Simulation summary

crystal & symmetry & functional & result \\
\hline
ordered MoTe$_{0.5}$Se$_{1.5}$ & P3m1 & r²SCAN + SOC & valence spin splitting 0.00 meV; valence spin splitting coefficient α 0.07 eV Å; conduction spin splitting 19 meV \\
YAgSnTe$_3$ & P2$_1$/m & r²SCAN+rVV10 & energy of formation -0.77 eV per atom \\
Ca$_3$Cu$_2$Zn$_4$ & C2/m & r2SCAN meta-GGA & states at the Fermi level per eV per atom of its element (Ca 3d) 0.59; states at the Fermi level per eV per atom of its element (Cu 3d) 0.068; states at the Fermi level per eV per atom of its element (Zn 3d) 0.006 \\
Nb$_6$NiGa & Pm$\bar{3}$ & r2SCAN meta-GGA & net moment 0.23 μB per atom \\